Computed values

## (110)-oriented full-Heusler FeCo2Ge surface
r2SCAN results
remark: on (110), N next to Co and Fe, H to Co
Ea(NH3* dissociation, r2SCAN): 1.00 eV
r2SCAN E_act for surface dissociation of NH3 (gas-phase initial state): 0.23 eV
NH3 dissociation TS energy (r2SCAN): 0.226 eV

## La5Ge3 (P63/mcm), (0001) surface
r2SCAN results
remark: on the La side of (0001), N next to La, H to Ge and La
Ea(NH3* dissociation, r2SCAN): 0.65 eV
NH3 dissociation TS energy (r2SCAN): -0.184 eV